Computed values

When monoclinic Sc$_6$Si$_2$PSe$_3$ (space group No. 12) is calculated with r2SCAN meta-GGA, the formation energy per atom is -1.51 eV per atom.